At the DFT (PBEsol) level, Ca2SnTe3 (Immm, No. 71) shows a cell volume per atom of 31.4 Å3/atom.
According to PET-OMAD-S (machine-learned potential), cadmium monoxide (Fm-3m, No. 225) has a Voigt–Reuss–Hill shear modulus of 48.96 GPa, an E_VRH of 131.4 GPa, a stiffness matrix element C11 of 205.5 GPa, a stiffness matrix element C12 of 104.8 GPa, a stiffness matrix element C44 of 48.08 GPa and a Poisson's ratio νH in the Hill approximation of 0.342.
At the optB88-vdW level, WTi5N3 (P3m1, No. 156) (remark: doubtful: it includes the strain energy of another functional's geometry) shows a formation energy per atom of -1.17 eV per atom.
At the DFT (r2SCAN) level, Lu3GaC2F4 (Cm, No. 8) shows a formation energy per atom of -2.32 eV per atom.
At the DFT (r2SCAN) level, InFeB2O6 (R-3, No. 148) (ε_[11-20] = -2%, uniaxial) (remark: not the ground state) shows a cell volume per atom of 9.7 Å3/atom.
According to DFT (PBEsol), Ca2ZrTiO6 (C2/m, No. 12) has a cell volume per atom of 12.0 Å3/atom.
At the GW (G0W0 from PBEsol) level, Rb2YScSe4 (P2/m, No. 10) (+2.4% strain along [001], no Poisson relaxation) shows a calculated bandgap of 3.02 eV.
According to DFT (r2SCAN), InGaAlP3 (P6_3mc, No. 186) (remark: without LO-TO splitting) has a highest Γ-point phonon frequency of 455 cm-1.
According to DFT (r2SCAN), Rb2CaCd2O4 (C2/m, No. 12) has a CBM effective mass of 0.43 mₑ.
According to HSE06+D3(BJ), Ti2Ta2SeS (Imma, No. 74) has a bulk modulus of 120 GPa.
According to DFT (PBEsol), RbScC2S2O4 (P-1, No. 2) has a S-wave velocity of the polycrystalline material of 2.266 km s⁻¹ and a θD^el of 287.3 K.
According to DFT (PBEsol), SrMg3Cu2 (P6/mmm) (on the lattice of SrMg3Ag2) has an electronic DOS in a window of about ±0.2 eV centered on the Fermi energy of 0.525 states/eV per atom, a ħω_p (directional average) of 5.715 eV, a bare in-plane plasma frequency ωp,ab of 5.128 eV, a c-axis unscreened plasma energy of 6.737 eV, a directionally averaged resistivity–mean free path product of 12.20 10⁻¹⁶ Ω m² and a product of resistivity and electron mean free path in the ab plane of 14.32 10⁻¹⁶ Ω m².